Computed values

formula & space group & functional & saturation magnetization [T] & spin polarisation at the Fermi level [%] \\
\hline
V2RhPt5 & Pbam & r²SCAN & 0.19 & 54 \\
ZrCo4Ge2 & P42/mnm & r²SCAN & 0.79 & -26 \\
manganese carbide Mn2C & P-31m & r²SCAN & 1.97 & -39 \\
vanadium cobalt phosphide V2Co12P7 & P-6 & r²SCAN & 0.66 & 64 \\